At the level of a mean-field microkinetic model on RPBE//rev-vdW-DF2 (worse than guessing on published processes), thermal ALD of HfN on Hf/N-terminated HfN(100) from HfBr4, then NH3 (doses: 10 Pa for 2 s then 100 Pa for 10 s, with 5 s purges) (remark: this model missed its lab check; the model lacks some of a nitride's states, so a lack of growth may be false; saturation is unsure, as dense layers rebuild the surface; no growth of HfN; that may be false, as this functional puts deposition too far uphill) shows a net areal density of Hf atoms added per cycle at 400 °C of 0.025 atoms/nm² and a net areal density of N atoms added per cycle at 400 °C of 0.034 atoms/nm².